Computed values

C [Fd-3m], -1.5% biaxial strain in the (111) plane by DFT-PBE → strain energy 10.49 meV atom⁻¹, mean biaxial stress (tension positive) -19.84 GPa
tetragonal perovskite barium titanium oxide, +1.5% biaxial strain in the (100) plane by DFT-PBEsol → strain energy 3.980 meV atom⁻¹, mean biaxial stress (tension positive) 3.215 GPa
GaAlO3 [R-3], +1.5% biaxial strain in the (0001) plane by DFT-PBE → strain energy 5.930 meV atom⁻¹, mean biaxial stress (tension positive) 6.921 GPa
1T-hafnium(IV) selenide [P-3m1, trigonal], -0.5% uniaxial strain along [11-20] by r²SCAN+rVV10 → strain energy 0.255 meV atom⁻¹, σ$_{uniaxial}$ (tensile > 0) -0.607 GPa
ordered MoS$_{0.5}$Se$_{1.5}$, free-standing 2D crystal, +2% uniaxial strain in its plane, at right angles to a shortest lattice vector by PET-MAD-S 1.6 (machine-learned potential) → strain energy 3.899 meV atom⁻¹, uniaxial stress as force per unit width (positive for tension) 1.996 N/m
Sc5GaN6 [C2/m], +4.5% shear strain between [001] and [010] by DFT-PBE → strain energy 7.787 meV atom⁻¹, shear stress component 4.942 GPa
enargite (Cu$_{3}$AsS$_{4}$), +1% biaxial strain in the (001) plane, other dimensions held by PET-OMat-S (machine-learned potential) → strain energy 2.058 meV atom⁻¹, mean biaxial stress (tension positive) 1.746 GPa
Zn$_{5}$C$_{2}$Te [P-62m, hexagonal], -3% biaxial strain in the (0001) plane by DFT-PBE → strain energy 15.23 meV atom⁻¹, mean biaxial stress (tension positive) -4.963 GPa
In6TeSSe4, free-standing 2D crystal, +1.6% in-plane uniaxial strain perpendicular to the shortest lattice vector by DFT-PBE → strain energy 1.003 meV atom⁻¹, uniaxial stress as force per unit width (positive for tension) 0.718 N/m
kochkarite (PbBi4Te7) [P-3m1], +1.5% biaxial strain in the (0001) plane by PBE+D3(BJ) → strain energy 2.825 meV atom⁻¹, mean biaxial stress (tension positive) 0.911 GPa
HgTe [P3221], +0.5% biaxial strain in the (0001) plane by SevenNet-0 (machine-learned potential) → strain energy 0.121 meV atom⁻¹, mean biaxial stress (tension positive) 0.125 GPa
Hf$_{8}$O$_{13}$ [R-3, rhombohedral], -1.6% biaxial strain in the (10-10) plane by PET-MAD-S 1.6+D3(BJ) (machine-learned potential) → strain energy 4.728 meV atom⁻¹, mean biaxial stress (tension positive) -3.434 GPa
CoPt$_{3}$Ni$_{2}$Cu$_{6}$ [Pmm2, orthorhombic], +2.4% biaxial strain in the (100) plane, other dimensions held by PET-OMat-S (machine-learned potential) → strain energy 16.23 meV atom⁻¹, mean biaxial stress (tension positive) 8.070 GPa
inverse spinel MgGa2O4 [Imma], -1.6% uniaxial strain along [010] by MACE-MPA-0 (machine-learned potential) → strain energy 2.048 meV atom⁻¹, σ$_{uniaxial}$ (tensile > 0) -3.916 GPa
MnIrGa$_{2}$ [P4/mmm, tetragonal], +1% uniaxial strain along [100] by PET-OMat-S (machine-learned potential) → strain energy 0.680 meV atom⁻¹, σ$_{uniaxial}$ (tensile > 0) 1.493 GPa
MgSnZn2O4 [P-42m], +0.8% uniaxial strain along [001] by DFT-PBE → strain energy 0.127 meV atom⁻¹
Cu2PbO2 [C2/c], -1.5% biaxial strain in the (010) plane by DFT-PBE → strain energy 1.917 meV atom⁻¹, mean biaxial stress (tension positive) -1.211 GPa
wurtzite BeTe [P63mc], +1.5% uniaxial strain along [11-20], other dimensions held by DFT-PBEsol → strain energy 1.745 meV atom⁻¹, σ$_{uniaxial}$ (tensile > 0) 1.704 GPa
In$_{4}$Ga$_{2}$As$_{3}$Sb$_{3}$ [C2, monoclinic], +1.2% uniaxial strain along [001] by DFT-r2SCAN → strain energy 0.678 meV atom⁻¹, σ$_{uniaxial}$ (tensile > 0) 0.639 GPa
GdVO$_{4}$ (gadolinium orthovanadate) [I4$_{1}$/amd, tetragonal], +2% biaxial strain in the (110) plane, other dimensions held by PET-OMat-S (machine-learned potential) → strain energy 9.680 meV atom⁻¹, mean biaxial stress (tension positive) 5.246 GPa
Bi$_{5}$Sb$_{3}$ [R3m, rhombohedral], -1.6% uniaxial strain along [11-20] by DFT-r2SCAN → strain energy 1.564 meV atom⁻¹, σ$_{uniaxial}$ (tensile > 0) -0.895 GPa
ordered Hf$_{0.75}$Zr$_{0.25}$SiS [I4mm, tetragonal], -1.6% biaxial strain in the (100) plane by CHGNet 0.3.0+D3(BJ) (machine-learned potential) → strain energy 7.270 meV atom⁻¹, mean biaxial stress (tension positive) -4.267 GPa
calcio-olivine (C2S), +1.2% biaxial strain in the (010) plane by PET-MAD-S 1.6 (machine-learned potential) → strain energy 1.962 meV atom⁻¹, mean biaxial stress (tension positive) 1.879 GPa
W3Mo2 [C2/m], +4.5% shear strain between [001] and [010] by EAM (force field) → strain energy 13.94 meV atom⁻¹, shear stress component 6.275 GPa
Pb2TiSnO6 [Fm-3m], +1% uniaxial strain along [001] by DFT-PBE → strain energy 0.764 meV atom⁻¹, σ$_{uniaxial}$ (tensile > 0) 1.905 GPa
ordered Mg$_{0.5}$Zn$_{0.5}$O [R-3m, rhombohedral], -1.6% uniaxial strain along [1-100] by PET-OMat-S (machine-learned potential) → strain energy 1.795 meV atom⁻¹, σ$_{uniaxial}$ (tensile > 0) -3.640 GPa
ordered ScIn$_{0.5}$Ga$_{0.5}$S$_{3}$ [Cm, monoclinic], +2% biaxial strain in the (001) plane by PET-OMat-S (machine-learned potential) → strain energy 3.926 meV atom⁻¹, mean biaxial stress (tension positive) 1.379 GPa
ordered Ta$_{0.5}$Nb$_{0.5}$P [Imm2, orthorhombic], +4.5% uniaxial strain along [010] by DFT-PBEsol → strain energy 22.93 meV atom⁻¹, σ$_{uniaxial}$ (tensile > 0) 10.67 GPa
Zr$_{2}$NbN$_{3}$ [P-3m1, trigonal], +3.6% biaxial strain in the (11-20) plane by PET-OMAD-S (machine-learned potential) → strain energy 38.73 meV atom⁻¹, mean biaxial stress (tension positive) 14.40 GPa
4H-tin(IV) sulfide [P6$_{3}$mc, hexagonal], +0.8% biaxial strain in the (0001) plane by PBE+D3 → strain energy 1.283 meV atom⁻¹, mean biaxial stress (tension positive) 1.090 GPa
Cd$_{2}$ZnTe$_{3}$ [P3m1, trigonal], -2.4% biaxial strain in the (0001) plane by DFT-PBEsol → strain energy 9.539 meV atom⁻¹, mean biaxial stress (tension positive) -1.933 GPa
kesterite copper zinc tin sulfide, +1.6% biaxial strain in the (001) plane by DFT-PBEsol → strain energy 2.408 meV atom⁻¹, mean biaxial stress (tension positive) 1.303 GPa